La3P2Te (Immm) by r2SCAN+rVV10 → colour parameter L* 62, a* coordinate in CIELAB color space -1, CIE 1976 b* coordinate 0.00, C* (CIELAB color) 1
Zr8C4N3 (C2/m) by r2SCAN → colour parameter L* 73, a* coordinate in CIELAB color space 3, CIE 1976 b* coordinate 13, C* (CIELAB color) 13
Mg14HfBi (P-6m2) by r2SCAN → colour parameter L* 89, a* coordinate in CIELAB color space 0.00, CIE 1976 b* coordinate -2, C* (CIELAB color) 2
Ba8Pd3Pt (R-3m) by r2SCAN+rVV10 → colour parameter L* 73, a* coordinate in CIELAB color space -5, CIE 1976 b* coordinate 14, C* (CIELAB color) 15
La8RhIr3Au3 (R-3m) by r2SCAN → colour parameter L* 72, a* coordinate in CIELAB color space 7, CIE 1976 b* coordinate 5, C* (CIELAB color) 9
Zr3GaCN (P-3m1) by r2SCAN → colour parameter L* 78, a* coordinate in CIELAB color space -4, CIE 1976 b* coordinate 4, C* (CIELAB color) 5
LaRhBi2 (I4/mmm) by r2SCAN+rVV10 → colour parameter L* 76, a* coordinate in CIELAB color space 2, CIE 1976 b* coordinate 4, C* (CIELAB color) 4
Pt4Au (Immm) by r2SCAN → colour parameter L* 89, a* coordinate in CIELAB color space 0.00, CIE 1976 b* coordinate 5, C* (CIELAB color) 5
Ca3Pd2Bi3 (Cmcm) by r2SCAN+rVV10 → colour parameter L* 72, a* coordinate in CIELAB color space 2, CIE 1976 b* coordinate -2, C* (CIELAB color) 2
MnPtCuGa (F-43m) by r2SCAN → colour parameter L* 74, a* coordinate in CIELAB color space -1, CIE 1976 b* coordinate 11, C* (CIELAB color) 11
HfRuRhZn (Pmmm) by r2SCAN → colour parameter L* 76, a* coordinate in CIELAB color space -5, CIE 1976 b* coordinate 1, C* (CIELAB color) 6
YIr2In5 (Immm) by r2SCAN → colour parameter L* 77, a* coordinate in CIELAB color space -1, CIE 1976 b* coordinate 0.00, C* (CIELAB color) 1